With PBEsol, we obtain for Mg2PbMnO6 (R3) a longitudinal speed of sound in a polycrystal of 6.515 km/s, a transverse speed of sound in a polycrystal of 3.556 km/s and an elastic Debye temperature of 534.8 K.
Calculations on Co4Pt6Ni2CuAu3 (P1) with r2SCAN yield a density of states within about 0.4 eV of the Fermi level of 0.696 states/eV per atom, a spin polarisation near the Fermi level of -52.49 % and a largest spin moment on one atom of 2.140 μB.
With r2SCAN, we obtain for Ir substituting for Pt in Ca2PtSi (R3m) (1 in 7) a density of states within about 0.4 eV of the Fermi level of 0.630 states/eV per atom.
Calculations on substitutional gold on the palladium site in ScPdNi2 (P4/mmm) (substitution level 1/8) with PBEsol (remark: doubtful: the average over energy may be far from the value at the Fermi level itself, and can even change the other way) yield a spin polarisation near the Fermi level of -19.80 %.
With vdW-DF-cx, we obtain for Sn substituting for Mn in CaMnF5 (C2/c) (1 in 4) (remark: not the ground state) a net spin moment of the cell of 13 μB and a largest spin moment on one atom of 4.040 μB.
Calculations on Ir3Zn2 (R-3m) with PET-OMAD-S (machine-learned potential) yield a shear modulus (Hill average) of 109.6 GPa, a Young's modulus (Hill average) of 286.7 GPa, an elastic constant C11 of 441.9 GPa, an elastic constant C12 of 154.6 GPa, an elastic constant C13 of 152.9 GPa and an elastic constant C33 of 433.0 GPa.
Calculations on ordered TiAgCuAl0.25Ga0.75 (P-43m) with r2SCAN yield a density of states within about 0.4 eV of the Fermi level of 0.501 states/eV per atom and an energy of mixing from TiAgCuAl and TiAgCuGa in the F-43m structure of -0.146 meV/atom.
With r2SCAN+D3(BJ), we obtain for S substituting for Te (site 7 of 7) in Bi3Sb3Se2Te7 (P3m1) (1 in 21) a lattice constant a of 4.270 Å, a lattice constant c of 30.65 Å, a mean distance from the doped site to its 6 nearest neighbours of 3.089 Å and a change in volume per atom of -0.778 %.
With MACE-MPA-0 (machine-learned potential), we obtain for Mn substituting for Si in A15 Mo3Si (Pm-3n) (1 in 8) a substitution energy of 1.13 eV.
Calculations on ordered GaAs0.8Sb0.2 (I-4) with PBEsol yield a volume of 23.7 Å³ per atom.
With HSE06, we obtain for the (100) face of ordered In0.8Al0.2P0.8As0.2 (I-4m2) (film 6.2 angstroms in thickness) a calculated band gap of 0.88 eV.
Calculations on InGaAl4SbAs5 (Cm) with PET-OMAD-S (machine-learned potential) yield a shear modulus (Hill average) of 31.87 GPa, a Young's modulus (Hill average) of 81.31 GPa, a highest zone-centre vibration of the computed cell of 359.6 cm⁻¹, an energy of mixing from InGaAl4Sb6 and InGaAl4As6 in the Cm structure of 23.32 meV/atom, a Poisson's ratio (Hill average) of 0.275 and a Vickers hardness (empirical estimate) of 4.813 GPa.
Calculations on a neutral vacant silver site in AgVF6 (C2/m) (supercell size: 32 atoms) with r2SCAN yield a net spin moment of the cell of 1 μB and a largest spin moment on one atom of 0.277 μB.
Calculations on SrScSn (P4/nmm) with r2SCAN yield a density of states within about 0.2 eV of the Fermi level of 1.338 states/eV per atom.
Calculations on Ga2BN3 (Amm2) with r2SCAN+rVV10 yield a volume of 11.5 Å³ per atom.
Calculations on a neutral Ir-on-Sc antisite (next to 1 Cu, 4 Ir, 3 Mg and 6 Sc) in MgSc4Ir2Cu (R-3m) (32-atom cell, from the pure elements) with r2SCAN yield a defect formation energy of 0.53 eV.
With r2SCAN, we obtain for the (100) face of ordered Zr0.5Ti1.5Ge (I4mm) (film 5.6 angstroms in thickness) a mean distance to the nearest neighbour of 2.664 Å, a distance between the film's outermost nuclei of 4.135 Å and a shortest distance between two atoms of 2.540 Å.
Calculations on a neutral vacant germanium site in Li2ZnGeO4 (Pmn21) (supercell size: 32 atoms) with r2SCAN yield a net spin moment of the cell of 4 μB and a largest spin moment on one atom of 0.795 μB.
With PET-OMat-S (machine-learned potential), we obtain for SrNi2Ga2 (Fddd) (remark: without LO-TO splitting) a top optical phonon of 263 cm⁻¹.
With r2SCAN, we obtain for Si6CSn2Ge3 (C2) an energy of formation of 0.19 eV per atom.
Calculations on a thin film exposing the (110) face of Ni4Zn (~12 Å slab cut parallel to {210} of the cubic parent structure, with Pt occupying the outermost Ni sites) with HSE06 yield a net moment of 0.51 μB per atom.
With r2SCAN+rVV10, we obtain for substitutional gold on the platinum site in TiIrPt2 (P4/mmm) (substitution level 1/16) a density of states within about 0.4 eV of the Fermi level of 0.476 states/eV per atom.
Calculations on TlCdSbCl6 (P312) with SCAN (remark: doubtful: it includes the strain energy of another functional's geometry) yield an energy of formation of -1.13 eV per atom.
Calculations on Ti4Ta3VN4 (I4mm) with SevenNet-0 (machine-learned potential) (remark: doubtful: the cell and its end members may not have kept one structure) yield an energy of mixing from TiVN and TiTaN in the P4/nmm structure of 37.58 meV/atom.